DFT results

Compound; Symmetry; Functional; Remark; Result
Rb2SBr3I3; R3m; PW91; doubtful; mean electron mass 0.26 m_e
BaSrTiHfO6; I-4; MACE-MPA-0 (machine-learned potential); doubtful: the cell and its end members may not have kept one structure; energy of mixing from Sr2TiHfO6 and Ba2TiHfO6 in the I4/m structure 9.337 meV/atom